First-principles data

Q: What does the Bethe-Salpeter equation (on r²SCAN's bands) give for tetragonal bismuth pentafluoride (BiF5) [I4/m]?
A: The total oscillator strength of the first bright excitonic transition is 0.48 per nm³, the singlet–triplet energy gap ΔEST is 432.5 meV, the first bright exciton's oscillator strength in its most strongly absorbed polarisation is 0.7 per nm³, the BSE binding energy of the lowest singlet exciton is 2.483 eV and the first bright exciton energy above S1 is 545 meV.

Task: estimate the GLLB-SC result for monoclinic HgBO2 [C2].
Answer: computed GLLB-SC direct–fundamental gap difference 0.14 eV

Q: What does r²SCAN, for the best-conducting or the mean polarisation give for tetragonal MgPdAs [I4/mmm] (remark: above a zero of ε1 at 0.67 eV that is too damped to count)?
A: The lowest plasmon energy ħω_p (highest-conductivity or averaged polarization) is 15.64 eV.

Task: estimate the r²SCAN, from the optical spectrum result for PdCu4Al2 [C2/m].
Answer: conduction-electron plasma energy 7.27 eV

Task: estimate the r2SCAN result for monoclinic KAgBi2S4 [C2/m].
Answer: volume 25.6 Å³/atom

Task: estimate the r2SCAN result for hexagonal Y3Pa2Ir3 [P6_3/mcm].
Answer: Fermi velocity vF 1.65 10⁵ m/s

Q: What does r2SCAN give for hexagonal Cr4NbN5 [P-6m2]?
A: The mass density is 6.62 g/cm3, the signed distance to the hull of all other phases (positive above) is 44 meV/atom and the energy of cohesion is 5.35 eV atom⁻¹.

Q: What does optB86b-vdW give for monoclinic PtIrSe4 [P2/m]?
A: The formation enthalpy is -0.34 eV atom⁻¹.

Task: estimate the isotropic Eliashberg theory in r²SCAN result for LiTl [Pm-3m].
Answer: r2SCAN-based critical temperature within the isotropic Migdal–Eliashberg formalism 2.9 K

Task: estimate the r2SCAN result for cubic AgWO3 [Pm-3m].
Answer: volume 11.8 Å³/atom

Q: What does r²SCAN+rVV10 give for WTe2 [Pmn21]?
A: The net spin moment is 0.00 μB/atom.

Q: What does rev-vdW-DF2 give for Cs2Au2Cl5 [I-42m]?
A: The mass density is 5.13 g/cm3, the signed distance to the hull of all other phases (positive above) is 55 meV/atom and the D(EF) is 0.12 per eV per atom.

Task: estimate the r2SCAN result for hexagonal Hf3Ga [P6_3/mmc].
Answer: net spin moment 0.00 μB/atom

Task: estimate the r²SCAN+rVV10 result for orthorhombic Li3AlAs2 [Ibam] (remark: without LO-TO splitting).
Answer: ω_max(Γ) 484 cm^-1

Task: estimate the r2SCAN result for hexagonal ThIrSn [P-62m].
Answer: resistivity ρ at 300 K 44.8 micro-ohm cm

Task: estimate the r²SCAN+rVV10 result for trigonal Rh2UO6 [P-31m] (temperature: 300).
Answer: fractional four-phonon contribution to the inverse lifetime of heat-carrying phonons at 300 K from Boltzmann transport theory at the r2SCAN level 4 % and phonon MFP at 50% of cumulative κL at 300 K from the Boltzmann transport equation with r2SCAN 82.1 nm

Task: estimate the AMSET (r²SCAN's bands fitted to HSE06's, with spin-orbit coupling) result for orthorhombic ZnBe2S3 [Imm2] (temperature: 300, bands: hse06, carriers: holes, doping: 19).
Answer: Seebeck coefficient calculated with AMSET at 300 K and a hole concentration of 10¹⁹ cm⁻³ 282 μV K⁻¹, maximum p-type power factor at 300 K from AMSET 8.6 μW/(cm K²) and maximum p-type thermoelectric figure of merit at 300 K (assumed κL) 0.22

Task: estimate the r2SCAN result for tetragonal AcNiGe3 [I4mm].
Answer: mass density 8.48 g/cm3, signed distance to the hull of all other phases (positive above) -10 meV/atom, energy of cohesion 4.55 eV atom⁻¹ and D(EF) 0.22 per eV per atom

Q: What does HSE06 give for orthorhombic KAsH2 [Imm2]?
A: The computed direct gap Eg^dir is 2.49 eV.

Q: What does r2SCAN give for Ti3Ir2B2 [Cmmm]?
A: The mass density is 10.75 g/cm3, the signed distance to the hull of all other phases (positive above) is 5 meV/atom, the energy of cohesion is 6.83 eV atom⁻¹ and the D(EF) is 0.49 per eV per atom.

Q: What does r²SCAN+D4 give for beta-zirconium nitride iodide (remark: or more)?
A: The heaviest principal electron mass is 50 m0.

Task: estimate the rev-vdW-DF2 result for matlockite-type barium fluoroiodide [P4/nmm].
Answer: net spin moment 0.00 μB/atom

Q: What does r2SCAN give for YPt3P [P4mm]?
A: The mass density is 13.44 g/cm3, the signed distance to the hull of all other phases (positive above) is -15 meV/atom and the D(EF) is 0.40 per eV per atom.

Q: What does r2SCAN give for Sr2ZnMoO6 [I4/m]?
A: The formation enthalpy is -2.59 eV atom⁻¹.

Task: estimate the HSE06 result for tetragonal Ag2InGaSe4 [I-4].
Answer: net spin moment 0.00 μB/atom

Task: estimate the Boltzmann equation in PET-MAD, on a structure that the potential relaxed and DFT didn't result for monoclinic CaGaF5 [C2/c] (temperature: 300).
Answer: MLIP-BTE ⟨κ_lat⟩ at 300 K 2.31 W/m·K, lattice thermal conductivity (LTC) along the highest-LTC direction, MLFF-based BTE, 300 K 2.99 W/m·K, phonon thermal conductivity κph in the direction where it is lowest, from the Boltzmann equation with an ML potential at 300 K 1.57 W/m·K, κph anisotropy ratio (max/min, 300 K, MLFF + BTE) 1.91, average isotopically pure lattice thermal conductivity at 300 K (BTE, machine-learning potential) 2.32 W/m·K and average phonon linewidth-to-frequency ratio at 300 K from the Boltzmann transport equation with a machine-learned interatomic potential 6.5 %

Q: What does r2SCAN give for cubic LiScAu2 [Fm-3m]?
A: The total solar absorptance of a smooth, flat surface is 27 %, the quasi-static Q_LSPR (−ε1/ε2) at 633 nm is 0.99, the R(633 nm) is 63 %, the luminous transmittance in daylight (10 nm film) is 45 %, the reflectance difference between polarizations at 633 nm is 0 points and the ωp,mid/ωp,max (principal values) is 1.

Q: What does r²SCAN+rVV10 give for Hg2As3F [C2/c]?
A: The mass density is 7.69 g/cm3, the signed distance to the hull of all other phases (positive above) is 91 meV/atom and the energy of cohesion is 2.34 eV atom⁻¹.

Q: What does r2SCAN give for rhodium(III) oxide(II) (temperature: 300)?
A: The maximum directional lattice thermal conductivity at 300 K from the Boltzmann transport equation with r2SCAN is 51.06 W/m·K, the r2SCAN-BTE orientationally averaged lattice thermal conductivity at 300 K in the isotopically pure limit is 48.20 W/m·K, the fractional four-phonon contribution to the inverse lifetime of heat-carrying phonons at 300 K from Boltzmann transport theory at the r2SCAN level is 2 % and the phonon MFP at 50% of cumulative κL at 300 K from the Boltzmann transport equation with r2SCAN is 121.1 nm.

Task: estimate the HSE06 result for trigonal BaPb2Cl6 [P321].
Answer: computed band-gap energy 4.14 eV

Q: What does r2SCAN give for hexagonal Li4SrPt [P6/mmm]?
A: The mass density is 4.21 g/cm3, the signed distance to the hull of all other phases (positive above) is 90 meV/atom, the energy of cohesion is 2.55 eV atom⁻¹ and the D(EF) is 0.36 per eV per atom.

Task: estimate the linear response in PBEsol result for MoH2 [P63mc].
Answer: λ 0.43